crystal	space group	system	theory	remark	result
hexagonal ZrTi$_{2}$B$_{6}$	P6/mmm	-	r2SCAN	-	heat of formation -1.1 eV atom⁻¹
hexagonal Tb$_{2}$NiN	P6$_{3}$/mmc	-	PBEsol	4f moments left out	magnetic moment 0.0 Bohr magnetons per atom
Th3RhIr2Sn3	P-6m2	-	r2SCAN	-	magnetic moment 0.0 Bohr magnetons per atom
20-µm-thick zinc-blende AlGaN$_{2}$ drift layer with a doping concentration of 4×10¹⁵ cm⁻³	-	-	PBE electron-phonon scattering with PBE bands corrected to HSE06, in an energy-diffusion equation	-	electron drift speed at breakdown 0.988 10⁷ cm/s
baddeleyite-type NbON	P2$_{1}$/c	-	r2SCAN+rVV10	-	magnetic moment 0.0 Bohr magnetons per atom
orthorhombic CaLaPdGa	Amm2	-	r2SCAN	-	computed bandgap 0.0 eV
monoclinic Mo$_{3}$Si$_{6}$H	C2	without spin polarization	r2SCAN	-	heat of formation -0.3 eV atom⁻¹
tetragonal NpRu$_{2}$Si$_{2}$	I4/mmm	-	r2SCAN	-	mass per unit volume 9.81 g/cm3; E$_{compound}$ − E$_{competing}$ phases -156 meV/atom; cohesive energy 6.12 eV atom⁻¹; Fermi-level density of states 0.51 per eV per atom